DFT results

hybrid DFT (HSE06) gives a neutral missing iridium atom (4-fold site) in In2Ir2Sr [P4/nmm] (30-atom simulation cell, with respect to the elemental phases) (remark: doubtful: it includes the strain energy of another functional's geometry) a defect formation enthalpy ΔHf of 0.04 eV.